DFT results

## Ti2HgI3Br (Cm)
hybrid DFT (HSE06) results
remark: doubtful: it includes the strain energy of another functional's geometry
mixing enthalpy with respect to C2/m Ti₂HgBr₄ and C2/m Ti₂HgI₄: 10.34 meV atom⁻¹